Calculated properties

a (110) superlattice of perovskite SrTiO3 and SrHfO3 (2 and 2 cation planes in turn, stress-free, space group Pc) was studied in DD-PBE0 on r2SCAN+rVV10 geometries (remark: not checked against measurements), where its calculated band gap equals 4.54 eV.
silicon-doped rutile GeO$_{2}$ (P42/mnm), 2.08% Ge-site substitution, 7.5×10²⁰ cm⁻³ (periodically doped with neutral impurities, r2SCAN cell parameters from before doping, excluding SOC) was studied in r2SCAN meta-GGA (remark: not checked against measurements), where its shift of the valence band edge on doping (aligned at the host's cores) equals 0.014 eV, its spectral weight kept by the valence band edge equals 99 %, its share of the valence band edge on Si equals 0.0 %, its shift of the conduction band edge on doping (aligned at the host's cores) equals 0.015 eV, its spectral weight kept by the conduction band edge equals 100 % and its share of the conduction band edge on Si equals 0.6 %.
a single Cl adatom on Pd(100) was studied in transition-state theory on r2SCAN+rVV10 with PBEsol's prefactor (remark: this method missed its lab check on barriers; the slab's magnetism may be an artefact), where its rate per path of hopping in the easiest direction (25 °C) equals 7.7e+08 s⁻¹, its rate per path of hopping in the easiest direction (100 °C) equals 3.8e+09 s⁻¹, its rate per path of hopping in the easiest direction (250 °C) equals 2.3e+10 s⁻¹ and its rate per path of hopping in the easiest direction (400 °C) equals 6.3e+10 s⁻¹.
Adsorbed atomic F on adsorbate-free Cu (100) facet (adsorbed at a surface density of 0.99 × 10¹⁴ per cm²) was studied in r2SCAN on r2SCAN+rVV10 geometries, where its work function with the adsorbate equals 4.88 eV.
Within transition-state theory on HSE06-D3(BJ)//r2SCAN+rVV10, the reaction O-Co(iPr-amd)* + NH3 → O-Co(NH2)* + HiPr-amd (co-reactant's ligand exchange; following O-H* + Co(iPr-amd)2 → O-Co(iPr-amd)* + HiPr-amd; the grafted Co is bonded to one O and one OH of the surface; iPr-amd = N,N'-diisopropylacetamidinato) on α-cristobalite SiO2(101) with 4.9 single silanols per nm² (1.63 nm² cell) (remark: r2SCAN+rVV10 missed its lab check on barriers; a barrierless path may exist; the products lie above the transition state; the reference surface isn't in its lowest form; the reference surface relaxed to a lower form) is found to have a log10 of the rate of crossing the barrier in s⁻¹ (from the gas at 1 Torr, per free site, 200 °C) of 5.0, a log10 of the rate of crossing the barrier in s⁻¹ (from the gas at 1 Torr, per free site, 300 °C) of 4.5, a log10 of the rate of crossing the barrier in s⁻¹ (from the gas at 1 Torr, per free site, 400 °C) of 4.1, a log10 of the rate constant of crossing the barrier in s⁻¹ (from the adsorbed state, 100 °C) of 4.7, a log10 of the rate constant of crossing the barrier in s⁻¹ (from the adsorbed state, 200 °C) of 6.3 and a log10 of the rate constant of crossing the barrier in s⁻¹ (from the adsorbed state, 300 °C) of 7.4.
Within HSE06 on r2SCAN+rVV10 geometries, AlN in the flat-layer P6_3/mmc-type hexagonal structure (planarity imposed), 33.3% of cation sites occupied by Y (on a wurtzite-phase (0001) template at -3% epitaxial strain, single quasirandom Al$_{32}$Y$_{16}$N$_{48}$ supercell) (remark: this method missed its lab check) is found to have a calculated band gap (counting any defect levels) of 2.56 eV.
The nearest metal to an H on metal at an O vacancy holding one H (charge +1) in amorphous In-Ga-Zn oxide (In:Ga:Zn = 1:4:1) was studied in r2SCAN meta-GGA (remark: such values missed their lab check; a learned potential made the glass), where its size of the quadrupole coupling C_Q of ⁷¹Ga (mean over 21 sites where that is Ga) equals 21.2 MHz, its size of the quadrupole coupling C_Q of ⁷¹Ga (lowest of 21 sites where that is Ga) equals 11.3 MHz, its size of the quadrupole coupling C_Q of ⁷¹Ga (highest of 21 sites where that is Ga) equals 28.4 MHz, its scatter (1σ) of the size of the quadrupole coupling C_Q of ⁷¹Ga (over 21 sites where that is Ga) equals 4.9 MHz, its size of the quadrupole coupling C_Q of ⁷¹Ga (mean over the 14 sites where it's bonded to 3 O and 1 H) equals 22.5 MHz and its size of the quadrupole coupling C_Q of ⁷¹Ga (mean over the 7 sites where it's bonded to 4 O and 1 H) equals 18.7 MHz.
the reaction Ru(CH3)Cp(CO)2* + O* → Ru(cyclo[CCHCHCHCH])(CH3)(CO)2* + OH* on Ru(0001) was studied in harmonic transition-state theory on optB88-vdW//rev-vdW-DF2 (remark: the same calculation in rev-vdW-DF2 missed its lab check on barriers; a ligand is bound by another atom than usual; an adsorbate's ring lies on the surface, and has nearly left its metal), where its log10 of the backward rate constant in s⁻¹ (300 °C, per site at unit coverages) equals -4.8.
W on Hf's site in HfO2 (Pca21) (charge -3, spin 1/2, about C1 symmetry, nucleus: O with 3 Hf at 2.03 to 2.15 Å, 3.11 Å from the atom with the most spin) was studied in HSE06 hybrid DFT (remark: the electron may be partly the host's own), where its isotropic ¹⁷O hyperfine coupling a equals -14.1 MHz, its axial ¹⁷O hyperfine coupling b (A∥ = a + 2b) equals -3.34 MHz, its quadrupole coupling eQVzz/h of ¹⁷O equals 1.94 MHz, its field-gradient asymmetry η equals 0.55, its net spin on the atom (in its Voronoi cell) equals 0.030 electrons and its net s spin on the atom (in its PAW sphere) equals 0.002 electrons.
Within r2SCAN-D4//ωB97X-D3(BJ), the reactant complex of the gas-phase abstraction Ru(cod)(CO)3 + OH → Ru(cyclo[CH2CH2CHCHCH2CHCHCH])(CO)3 + H2O (doublet; cod: 1,5-cyclooctadiene) (remark: not checked against measurements) is found to have an enthalpy at 298 K relative to the separated reactants of -131.0 kJ/mol.
Within binary-encounter-Bethe (BEB) theory on G0W0 levels//ωB97X-D3(BJ), gaseous CFClBr (name: bromochlorofluoromethyl radical) (remark: not checked against measurements) is found to have an electron energy at the peak of the ionization cross section of 76 eV.
a single CuInP$_{2}$S$_{6}$-type layer of AgGaP$_{2}$S$_{6}$ (optimized after seeding polar displacements) was studied in HSE06 on r2SCAN+rVV10 geometries (remark: not checked against measurements; it has no polar well), where its valence band maximum relative to the vacuum above (at K) equals -6.504 eV and its conduction band minimum relative to the vacuum above (at Γ) equals -4.098 eV.